First-principles data

Calculations on cubic RbPaCl₆ (rubidium protactinium chloride) in F4̄3m with r2SCAN yield a formation energy per atom of -2.2 eV per atom.
With r2SCAN, we obtain for Ba2CuRhN2 in Pmmm a phonon-limited resistivity at room temperature along the most conductive direction (r2SCAN) of 5.27 μΩ cm, a maximum-to-minimum directional resistivity ratio from the r²SCAN functional of 33.47, a Ziman resistivity ρe-ph at T = 77 K (r²SCAN) of 2.28 μΩ cm, a phonon-limited temperature coefficient of resistivity α (r2SCAN, 300 K) of 0.409 % per K, a Drude relaxation time at room temperature (r2SCAN) of 27.7 fs and a r2SCAN plasma frequency of 3.48 eV.
Calculations on Ca5Si2N6 in C2/m with r2SCAN (remark: without LO-TO splitting) yield a maximum zone-center phonon frequency (no LO-TO splitting) of 809 cm⁻¹.
Calculations on rhombohedral ScAlO₃ (scandium aluminum oxide) in R3̄ with HSE06 yield a calculated smallest direct gap of 6.47 eV.